Calculated properties

CH3CH(CH3)OH* → CH3CH(CH3)O* + H* step on the (0001) facet of Ru precovered with 1.3 DMBD per nm², 1.59 nm² cell, dmbd: 2,3-dimethylbutadiene by harmonic transition-state theory on optB88-vdW//rev-vdW-DF2 (remark: the same calculation in rev-vdW-DF2 missed its lab check on clean surfaces' barriers; any barrier to entering the layer is left out; may be too fast, as any rise to the separated fragments isn't counted) => log10 of the reactive uptake coefficient at 300 °C, excluding site blocking by the layer 0.0
reaction N2H4* → 2 NH2* on Rh(111) precovered with 1.9 (MeCp) per nm², 1.57 nm² of surface per periodic cell by harmonic transition-state theory on rev-vdW-DF2 (remark: this method missed its lab check on clean surfaces' barriers; any barrier to entering the layer is left out) => log10 of the reactive uptake coefficient at 300 °C, excluding site blocking by the layer 0.0
bond-breaking step MoOF4* → MoOF3* + F* on aluminum-precovered molybdenum (110), 14.3 Al nm⁻², 1.12 nm² of surface per periodic cell by harmonic transition-state theory on RPBE//rev-vdW-DF2 (remark: may be too fast, as any rise to the separated fragments isn't counted) => log10 of the reaction probability per incident gas molecule at 300 °C 0.0
dissociation of Ir(CH2CHCH2)3* into Ir(CH2CHCH2)2* and CH2CHCH2* on the Ir(111) surface precovered with CH2CHCH2 at 3.1 nm⁻², 1.61 nm² of surface per periodic cell by harmonic transition-state theory on optB88-vdW//rev-vdW-DF2 (remark: the same calculation in rev-vdW-DF2 missed its lab check on clean surfaces' barriers; any barrier to entering the layer is left out; may be too fast, as any rise to the separated fragments isn't counted) => log10 of the reactive uptake coefficient at 300 °C, excluding site blocking by the layer -1.4